zinc-blende GaAs in F-43m, B on Ga's site next to O on As's site, charge +1 by r2SCAN meta-GGA (remark: such values missed their lab check; one k-point can split like atoms by about 0.3 eV) → initial-state contribution to the As 3d XPS binding-energy shift from the pristine crystal, averaged over 2 atoms 5.0 Å from the defect centre 0.40 eV